Calculated properties

Compound & Symmetry & Case & Functional & Remark & Result \\
\hline
Sc4SbBi3 & P2/c & (010) surface, 8.3 Å film & r2SCAN & - & DOS within ~0.2 eV of E$_F$ 0.276 states/eV per atom \\
tetragonal TaNbMoMn (1 1 0) surface & No. 99 & d$_{slab}$ = 6.6 Å & HISS & doubtful: the cells may be in different spin or electronic states, so their differences needn't come from the stated change & DOS within ~0.2 eV of E$_F$ 0.535 states/eV per atom \\
trigonal RbMnVCl$_6$ & No. 149 & - & PBEsol & - & DOS within ~0.2 eV of E$_F$ 0.769 states/eV per atom; spin polarization P close to the Fermi level 100 %; G$_{Hill}$ 8.36 GPa; E$_{VRH}$ 21.92 GPa; c$_{11}$ 40.10 GPa; c$_{12}$ 16.97 GPa \\
trigonal Zr$_3$NbGa$_2$C$_2$ (11-20) surface & No. 156 & d$_{slab}$ = 4.9 Å & HSE06 & - & DOS within ~0.2 eV of E$_F$ 0.404 states/eV per atom \\